Simulation summary

Formula & Space group & Method & Remark & Calculated band gap [eV] \\
\hline
Ba3Hf2O7 & #139 & hybrid DFT (HSE06) & - & 5.19 \\
ScPd3Sn & Cmcm & DFT (r2SCAN) & - & 0.00 \\
AsBeCaF & #129 & hybrid DFT (HSE06) & - & 1.82 \\
RbTl2GeS3 & C2/m & GW (G0W0 from r2SCAN) & - & 2.73 \\
PrNiHg & Cmcm & DFT (r2SCAN) & 4f levels left out & 0.00 \\
AlFeO6Sr2 & #123 & r2SCANh & - & 0.00 \\
CuInPt2 & #123 & DFT (r2SCAN) & - & 0.00 \\
Mn3O8Zn2 & #186 & hybrid DFT (HSE06) & - & 2.98 \\
Ga4O7Sn & #31 & GW (G0W0 from HSE06) & - & 5.30 \\
Pd3PtCu6 & P21/m & DFT (r2SCAN) & - & 0.00 \\
MgMo2O5 & Cmcm & hybrid DFT (HSE06) & - & 2.00 \\
H7KMg2Na2 & #139 & hybrid DFT (HSE06) & - & 4.38 \\